Relaxed structures from a DFT study of the gas-phase protolysis Rh(OH)2F4 + H2O → Rh(OH)3F3 + HF

They can include metastable forms and fragments. Learned potentials proposed many of the starting structures.

A free molecule (4 F, 2 H, 2 O and 1 Rh atoms, quartet), relaxed in ωB97X-D3(BJ):
9
pbc="F F F"
Rh -0.105 -0.147 -0.006
F 0.739 0.846 1.336
F 0.594 1.049 -1.262
F -1.092 -0.972 -1.327
F -0.59 -1.421 1.236
O -1.601 0.934 0.357
H -1.319 1.547 1.074
O 1.433 -1.173 -0.369
H 1.942 -0.663 -1.04

A free molecule (4 F, 2 H, 2 O and 1 Rh atoms, doublet), relaxed in ωB97X-D3(BJ):
9
pbc="F F F"
Rh 0.081 0.148 -0.085
F -0.537 0.832 -1.699
F 1.82 0.506 -0.536
F 0.641 -0.512 1.58
F -1.612 -0.54 0.262
O -0.208 1.744 0.745
H 0.049 1.593 1.681
O 0.331 -1.679 -1.012
H -0.564 -2.093 -0.936

A free molecule (3 F, 3 H, 3 O and 1 Rh atoms, quartet), relaxed in ωB97X-D3(BJ):
10
pbc="F F F"
Rh -0.092 -0.376 -0.073
F -1.221 -1.798 0.127
F -1.428 0.721 -0.812
F 1.386 -1.268 0.608
O 0.423 -0.756 -1.799
H -0.244 -0.338 -2.378
O -0.372 0.418 1.755
H 0.411 0.139 2.273
O 0.885 1.27 0.241
H 0.251 1.989 0.057

A free molecule (3 F, 3 H, 3 O and 1 Rh atoms, doublet), relaxed in ωB97X-D3(BJ):
10
pbc="F F F"
Rh -0.122 0.055 0.072
F -0.326 -0.039 1.957
F 1.189 -1.284 0.245
F -1.659 1.079 -0.005
O 0.152 0.153 -1.771
H 0.733 0.91 -1.968
O 1.013 1.46 0.333
H 1.037 1.577 1.305
O -1.323 -1.588 -0.189
H -0.694 -2.322 0.021

The products' complex (4 F, 4 H, 3 O and 1 Rh atoms, quartet), relaxed in ωB97X-D3(BJ):
12
pbc="F F F"
Rh -0.503 -0.012 -0.428
F 2.253 -1.324 1.287
F -0.885 1.492 -1.461
F -0.524 -1.143 -1.864
F -0.181 -1.417 0.808
O -2.301 -0.138 -0.061
H -2.744 0.536 -0.611
O 1.479 0.405 -0.57
H 1.967 -0.143 0.109
O 0.057 1.192 0.943
H 1.317 -1.536 1.287
H 0.065 2.089 0.56

The reactants' complex (4 F, 4 H, 3 O and 1 Rh atoms, quartet), relaxed in ωB97X-D3(BJ):
12
pbc="F F F"
Rh -0.257 0.697 0.221
F 0.768 0.468 1.744
F 0.566 2.335 -0.1
F -1.086 0.743 -1.417
F -1.132 -0.952 0.592
O -1.59 1.618 1.089
H -1.325 2.562 1.059
O 1.241 -0.291 -0.735
H 1.913 -0.538 -0.069
O 0.655 -2.324 -0.648
H 0.407 -2.272 -1.584
H -0.159 -2.047 -0.151

The reactants' complex (4 F, 4 H, 3 O and 1 Rh atoms, quartet), relaxed in ωB97X-D3(BJ):
12
pbc="F F F"
Rh 0.233 0.232 -0.412
F 1.709 0.192 0.699
F -0.188 -1.553 0.29
F -0.741 1.151 1.224
F -1.443 0.2 -1.188
O 1.075 -0.548 -1.823
H 0.987 -1.511 -1.679
O 0.635 1.9 -1.078
H 1.132 1.798 -1.912
O -1.377 -0.852 2.401
H -0.948 -1.39 1.647
H -1.073 0.381 1.832
